Simulation summary

a-InGaZnO4 obtained at a quenching rate of 270 K ps⁻¹, Ga atom (neighbours O at 1.80, 1.82 and 1.91 Å; H at 1.63 Å; nearest metal Zn at 3.13 Å; 1.63 Å from the defect) at an O vacancy holding two H (charge 0; as two H on metals; the missing O was bonded to 2 Ga and 1 Zn; nearest metals Zn at 1.8 Å, Ga at 2.0 Å, Ga at 2.2 Å, In at 3.6 Å and Zn at 3.7 Å) / r2SCAN (remark: not checked against measurements; a learned potential made the glass; includes a lasting rearrangement of the glass; with the core hole its sign may differ) / initial-state ΔBE(Ga 1s) vs. the Ga mean in the defect-free film: 0.18 eV / initial-state ΔBE(Ga 1s) vs. the same atom without the defect: -0.30 eV